Calculations on Nb substituting for Ta in TaSnPtS6 in P1 (1 in 4) with rVV10 (remark: doubtful: it relaxed to a cell whose proportions differ from the given one's by over 8%) yield an electronic DOS in a window of about ±0.4 eV centered on the Fermi energy of 0.288 states/eV per atom.